DFT results

SrLa2Te2F4 (I4/mmm), +2% axial strain in the [001] direction | DFT-PBEsol | average electron effective mass 0.43 m_e
Li3VTe4 (P-43m) | DFT-PBEsol | average electron effective mass 1.68 m_e